Calculations on Co2FeMn (space group #44) with r2SCAN yield a volume per atom of 11.8 Å3/atom.
Calculations on In2SnZn (space group #123) with r2SCAN yield a Bader volume averaged over Zn sites of 19.7 Å3, a Bader volume averaged over In sites of 24.1 Å3 and a Bader volume averaged over Sn sites of 27.4 Å3.
Calculations on Pd2SbSr (space group #62) with r2SCAN yield a D(EF) with spin-orbit interaction of 0.33 per eV per atom.
With HSE06, we obtain for Am2Cl6K (space group #162) a calculated band gap of 0.00 eV.
Calculations on DyErN4Sm2 (space group #10) with r2SCAN shifted to the HSE06 gap yield a refractive index n for 589 nm light polarised normal to (001) of 2.81, an index of refraction for b-polarized light (589 nm) of 2.82 and a refractive index for 589 nm light polarised parallel to the a-axis of 2.83.
With r2SCAN+rVV10 shifted to the HSE06 gap, we obtain for Ba6AsP2Cl3 (space group C2/m) a refractive index extrapolated to infinite wavelength of 2.33, a high-frequency dielectric constant of 5.45, a n at 589 nm of 2.68, a static electronic birefringence of 0.016, a birefringence (λ = 589 nm) of 0.008 and a threshold energy for direct absorption of 1 per micrometer of 1.81 eV.
Calculations on C2GeSc4Sn (space group #187) with r2SCAN yield a 450 nm reflectance of 45 %, a 550 nm reflectance of 55 %, a 633 nm reflectance of 57 % and a 650 nm reflectance of 56 %.
Calculations on BaGa2In2 (space group #139) with r2SCAN yield a reflectance dip wavelength of 520 nm and a minimum reflectance of the dip of 57 %.
Calculations on HgMg2Se5Zn2 (space group #119) with HSE06 yield a calculated band gap of 1.92 eV.
Calculations on C3Ge3Nb2Zr4 (space group #15) with r2SCAN yield a main component Vzz of the EFG tensor at Nb of 1.16 ×10²¹ V/m², a ηQ(Nb) of 0.83, a magnitude of the Nb quadrupole coupling constant of 9.01 MHz and a highest Nb NQR frequency of 1.41 MHz.
With r2SCAN, we obtain for FrHO7S2 (space group #2) an a-axis hole mass mh,a of 4.4 m0.
Calculations on CeLi2O6Te (space group #148) with HSE06 yield a calculated band gap of 3.60 eV.
With r2SCAN + spin-orbit coupling, we obtain for AcBi2O6Y (space group #146) a SOC-corrected r2SCAN band gap of 3.01 eV.
With r2SCAN+rVV10, we obtain for C3H20Cl2N2O5Pt (space group #2) a density of states effective mass for electrons of 5.6 m0, a 300 K effective density of conduction-band states NC of 3.3e+20 per cm³, an energy difference between the first and second conduction bands of 0.01 eV, a mh* (DOS) of 17 m0, an effective valence band density of states (300 K) of 1.8e+21 per cm³ and an energy separation ΔE to the next valence band of 0.05 eV.
Calculations on Al2PY4 (space group #12) with r2SCAN yield a formation energy of -0.76 eV/atom.
With r2SCAN, we obtain for BaMg2Sr2 (space group #127) a bulk modulus of 16 GPa.